Within r²SCAN, ScCoIr2B [P4/mmm] is found to have a formation energy of -0.63 eV/atom.